Task: estimate the DFT (PBEsol) result for the Zr monomer at an A step (square microfacet) on Rh(111).
Answer: distance to the nearest Rh atom (at the step's foot) 2.52 Å, Bader charge (at the step's foot) 1.41 e and magnitude of its Hirshfeld spin moment (at the step's foot) 0.00 μB